First-principles data

| Formula | Space group | System | Method | Remark | Result |
|---|---|---|---|---|---|
| SiO2/4H-SiC (polar faces, model 4) | - | C atom (bonded to 1 C at 1.53 Å and 3 Si at 1.90 to 1.93 Å; 1.2 Å from the defect's centre; 1.3 Å into the 4H-SiC from the interface at the Si face (0001) of 4H-SiC) at a regular C-C bond with added H (charge 0; spin moment 1 μB; 1.0 Å into the 4H-SiC from the interface at the Si face (0001) of 4H-SiC) in a stack | PBEsol ΔSCF on HSE06 geometries | atoms' shifts narrowly missed their lab check; one small model of the interface; the passivant doesn't stay bonded at the defect; the named bond stays whole, and another breaks | C 1s chemical shift due to initial-state effects, relative to the same atom in the defect-free system 0.01 eV; C 1s chemical shift due to final-state effects, relative to the same atom in the defect-free system 0.08 eV |
| Ru(0001) with 1 ML of H in fcc sites | - | C atom (in C6H18N3Sn; bonded to 3 H and N; one of 6 alike) of reacted Sn(NMe2)4 (split into C6H18N3Sn (on Ru) and C2H7N (with H from the slab, with no bond to the surface)), at a coverage of 0.99/nm² | r2SCAN ΔSCF on r2SCAN+rVV10 geometries | not checked against measurements; other products may be lower | initial-state contribution to the C 1s core-level shift relative to C bonded to 3 H and N in gas-phase Sn(NMe2)4, after adding the work function of the adsorbate-free surface 0.77 eV |
| 4H-CSi | P63mc | C–O defect pair (C_Si–O_C), 4H polytype, charge +2, on the Si site with 4 C at 1.88 to 1.89 Å and the C site with 4 Si at 1.88 to 1.90 Å, atom: C with 3 C at 1.52 to 1.53 Å, part of the defect | r2SCAN ΔSCF | such values missed their lab check | initial-state component of the C 1s XPS chemical shift, referenced to the mean of all carbon sites in the defect-free crystal 4.63 eV |
| bare TiN(100) | - | C atom (bonded to 3 H and In; one of 3 alike) of intact adsorbed InMe3, coverage 0.86 per nm² | r2SCAN ΔSCF on r2SCAN+rVV10 geometries | not checked against measurements | initial-state part of the C 1s shift (relative to C bonded to 3 H and In in gaseous InMe3, after adding the adsorbate-free surface's work function) -0.09 eV |